Calculated properties

At the HSE06 hybrid DFT level, a threefold-coordinated Si atom bonded to two Ge and one O close to the interface between a HfO2/SiO2 bilayer and Si0.75Ge0.25(001) epitaxially strained to Si (0.4 Å into the Si0.75Ge0.25 from interface 4, the lower (001) face of Si0.75Ge0.25 against SiO2, total charge +1, reaction: Si-H + H on an anion → bare Si + H2) (remark: one path at one site in one model; this method missed its lab check) shows a saddle-point energy referenced to the lone neutral dangling bond, a free H2 molecule and a hole at the Si0.75Ge0.25 VBM of 0.49 eV and a FS energy vs. bare neutral DB, H2(g) and a hole at the Si0.75Ge0.25 VB edge of -0.09 eV.